Simulation summary

Crystal; Symmetry; Case; Theory; Remark; Result
hafnon (hafnium(IV) silicate); -; vacancy-Si pair (V_Hf–Si_Hf), charge 0, spin 1, about C1 symmetry, nucleus: O with 1 Si at 1.70 Å and 1 Hf at 2.37 Å, with the most spin; r²SCAN on HSE06 geometries; in a test radical the isotropic part was over 25% off the all-electron value; "¹⁷O isotropic hyperfine coupling constant -43.3 MHz; electron–nuclear dipolar coupling constant T for ¹⁷O (A∥ = A_iso + 2T) -59.4 MHz"
ferroelectric orthorhombic hafnium(IV) oxide; -; vacancy-Zr pair (V_O–Zr_Hf), charge -1, spin 1/2, on the O site with 4 Hf at a mean 2.18 Å, about C1 symmetry, nucleus: O with 3 Hf at 2.02 to 2.17 Å, 5.48 Å from the atom with the most spin; PBEsol on HSE06 geometries; the electron may be partly the host's own; "¹⁷O isotropic hyperfine coupling constant -5.29 MHz; electron–nuclear dipolar coupling constant T for ¹⁷O (A∥ = A_iso + 2T) -0.81 MHz; ¹⁷O quadrupole coupling constant 1.52 MHz; Voronoi atomic spin population ρ 0.006 electrons"
alpha-Al2O3; R-3c; Ca on Al's site next to Cl on O's site, charge +2, spin 1, about C1 symmetry, nucleus: O with 3 Al at 1.85 to 1.93 Å, 1 Ca at 2.09 Å and 1 O at 2.11 Å, 2.11 Å from the atom with the most spin; DD-PBE0 on HSE06 geometries; -; "¹⁷O isotropic hyperfine coupling constant -41.1 MHz; electron–nuclear dipolar coupling constant T for ¹⁷O (A∥ = A_iso + 2T) -30.0 MHz; ¹⁷O quadrupole coupling constant -5.29 MHz; Voronoi atomic spin population ρ 0.351 electrons"
quartz (silicon(IV) oxide); #154; S-Mg pair (S_O–Mg_Si), charge +1, spin 1/2, about C1 symmetry, nucleus: O with 1 S at 1.59 Å and 1 Si at 1.72 Å, 1.59 Å from the atom with the most spin; DD-PBE0 on HSE06 geometries; this charge is never the stable one; "¹⁷O isotropic hyperfine coupling constant -22.1 MHz; electron–nuclear dipolar coupling constant T for ¹⁷O (A∥ = A_iso + 2T) -23.8 MHz; ¹⁷O quadrupole coupling constant -10.6 MHz; Voronoi atomic spin population ρ 0.126 electrons"
β-gallium sesquioxide; #12; Re substituting for Ga, charge +1, spin 3/2, on the Ga site with 6 O at a mean 2.00 Å, about Cs symmetry, nucleus: O with 2 Ga at 1.85 Å and 1 Re at 2.00 Å, 2.0 Å from the atom with the most spin; r²SCAN on HSE06 geometries; in a test radical the isotropic part was over 25% off the all-electron value; "¹⁷O isotropic hyperfine coupling constant -5.38 MHz; electron–nuclear dipolar coupling constant T for ¹⁷O (A∥ = A_iso + 2T) -3.11 MHz"
monoclinic ZrO2; P21/c; Al on Zr's site next to N on O's site, charge -1, spin 1/2, on the O site with 3 Zr at a mean 2.09 Å, about C1 symmetry, nucleus: O with 1 Al at 1.86 Å and 2 Zr at 2.02 to 2.14 Å, 2.76 Å from the atom with the most spin; HSE; this charge is never the stable one; "¹⁷O isotropic hyperfine coupling constant -5.79 MHz; electron–nuclear dipolar coupling constant T for ¹⁷O (A∥ = A_iso + 2T) -2.58 MHz; ¹⁷O quadrupole coupling constant -0.97 MHz; η_Q 0.72; Voronoi atomic spin population ρ 0.015 electrons; PAW-sphere s spin population of the atom 0.001 electrons"
ordered Hf0.5Zr0.5O2; #7; N-Al pair (N_O–Al_Hf), polar orthorhombic phase, Hf and Zr in alternate (001) planes, charge -1, spin 1/2, on the O site with 2 Hf and 1 Zr at a mean 2.11 Å, about C1 symmetry, nucleus: O with 1 Hf at 2.02 Å and 2 Zr at 2.02 to 2.12 Å, 2.9 Å from the atom with the most spin; DD-PBE0 on HSE06 geometries; this charge is never the stable one; "¹⁷O isotropic hyperfine coupling constant -6.97 MHz; electron–nuclear dipolar coupling constant T for ¹⁷O (A∥ = A_iso + 2T) -2.79 MHz; ¹⁷O quadrupole coupling constant -0.96 MHz; Voronoi atomic spin population ρ 0.017 electrons"